DFT results

According to r2SCAN+rVV10, the reaction O-H* + Hf(NMe2)4 → O-Hf(NMe2)3* + HNMe2 (Hf(NMe2)4 = tetrakis(dimethylamido)hafnium) at a full inhibitor layer of hexanethiol (bound by HexSH + OH* → C6H13S* + H2O; 4.2 per nm²) on amorphous HfO2 with 6.7 OH per nm² (1.19 nm² cell) (remark: one patch of a glass that a learned potential made) has a Bader charge of the reacting H atom at the transition state of 0.57 e, a Bader charge of the reacting Hf atom at the transition state of 2.48 e and a Bader charge of the reacting N atom at the transition state of -1.23 e.
According to r2SCAN+rVV10, the reaction OH* + AcOH → OAc* + H2O (AcOH = acetic acid) on amorphous TiO2 with 4.1 OH/nm² (cell footprint 1.46 nm²) (remark: one patch of a glass that a learned potential made) has a Bader charge of the reacting H atom at the transition state of 0.65 e.
According to r2SCAN+rVV10, the reaction [C6H5N]H* + HfCp(NMe2)3 → [C6H5N]Hf(C5H5)(NMe2)2* + HNMe2 (HfCp(NMe2)3 = (cyclopentadienyl)tris(dimethylamido)hafnium) at a full inhibitor layer of aniline (bound by aniline → C6H6N* + ½ H2; 1.9 per nm²) on clean Ru(0001) surface (cell footprint 1.57 nm²) has a Bader charge of the reacting H atom at the transition state of 0.46 e and a Bader charge of the reacting Hf atom at the transition state of 2.38 e.
According to r2SCAN+rVV10, the reaction O-H* + AlMe2(OiPr) → O-AlMe2* + iPrOH (AlMe2(OiPr) = isopropoxodimethylaluminium) at a full inhibitor layer of acetic acid (bound by AcOH + OH* → C2H3O2* + H2O; 3.4 per nm²), less one molecule per cell, on amorphous SiO2 with 4.1 OH/nm² (cell footprint 1.45 nm²) (remark: one patch of a glass that a learned potential made; the slab has a lower form) has a Bader charge of the reacting H atom at the transition state of 0.65 e and a Bader charge of the reacting Al atom at the transition state of 2.45 e.